First-principles data

formula; symmetry; system; theory; remark; result
cubic La7Al; Fm-3m, No. 225; cell parameters taken from La7In; r²SCAN; -; calculated E_gap 0.00 eV
trigonal Mg5ZnTe6; P-31m, No. 162; ε_[0001] = -1%, uniaxial; HISS+SOC; -; "calculated minimum direct band gap 0.486 eV; strain energy 0.725 meV atom⁻¹; uniaxial stress (+ tensile, − compressive) -0.903 GPa"
Fr2MoOI5; I4mm; -3% uniaxial strain along [110]; GGA-PBEsol; not the ground state; total magnetic moment per atom 0.11 Bohr magnetons per atom
trigonal Pt7Ni2; P-31m, No. 162; under biaxial strain of +0.8% in the (11-20) plane; r²SCAN; -; lowest zone-center optical phonon frequency (negative if imaginary) 60.16 cm-1
rhombohedral CoNiGe4; R-3m, No. 166; at 5 gigapascals; GGA-PBEsol; -; lowest zone-center optical phonon frequency (negative if imaginary) 78.60 cm-1
rhombohedral AlSiS; R-3m, No. 166; -; r2SCAN+rVV10; -; cell volume per atom 21.4 Å³ per atom
rhombohedral YCuSeTe; R-3m, No. 166; -; GAM; -; ΔH_f -0.73 eV atom⁻¹
hexagonal TaIrGe; P-6m2, No. 187; -; r²SCAN; -; electron-phonon resistivity at 300 K 21.3 micro-ohm cm